First-principles data

a higher manganese silicide Mn4Si7(112) slab was studied in r²SCAN, where its ionization energy equals 4.36 eV.